First-principles data

Within PBE0-D3(BJ), the gas-phase reaction GeMe2(OMe)2 → GeMe(OMe)2 + Me is found to have a bond dissociation energy at 298 K (as an enthalpy) of 328.1 kJ mol⁻¹ and a ΔS_rxn at 298 K and 1 bar of 170 J/(mol K). the gas-phase reaction Nb(nPr)Cl4 → NbCl4 + nPr was studied in PBE0-D3(BJ) (remark: not checked against measurements), where its bond dissociation energy at 298 K (as an enthalpy) equals 150.9 kJ mol⁻¹ and its ΔS_rxn at 298 K and 1 bar equals 197 J/(mol K). Within PBE0-D3(BJ), the gas-phase reaction TaF4(OtBu) → TaF3(OtBu) + F is found to have a bond dissociation energy at 298 K (as an enthalpy) of 572.5 kJ mol⁻¹ and a ΔS_rxn at 298 K and 1 bar of 155 J/(mol K). Within r2SCAN-D4//PBE0-D3(BJ), the gas-phase reaction InH2(CF3) → InH2 + CF3 (remark: not checked against measurements) is found to have a bond dissociation energy at 298 K (as an enthalpy) of 240.8 kJ mol⁻¹. Within CCSD(T)//PBE0-D3(BJ), the gas-phase reaction BH2(NEtMe) → BH2 + NEtMe (remark: not checked against measurements) is found to have a bond dissociation energy at 298 K (as an enthalpy) of 550.7 kJ mol⁻¹. the gas-phase reaction SiH2(py) → SiH2 + pyridine (py: pyridine) was studied in CCSD(T)//PBE0-D3(BJ) (remark: not checked against measurements), where its bond dissociation energy at 298 K (as an enthalpy) equals 125.3 kJ mol⁻¹. Within CCSD(T)//PBE0-D3(BJ), the gas-phase reaction AsCl2Br → AsCl2 + Br is found to have a bond dissociation energy at 298 K (as an enthalpy) of 244.3 kJ mol⁻¹. the gas-phase reaction HfCl3(acac) → HfCl3 + acac (acac: acetylacetonato) was studied in PBE0-D3(BJ) (remark: not checked against measurements), where its bond dissociation energy at 298 K (as an enthalpy) equals 519.2 kJ mol⁻¹ and its ΔS_rxn at 298 K and 1 bar equals 204 J/(mol K).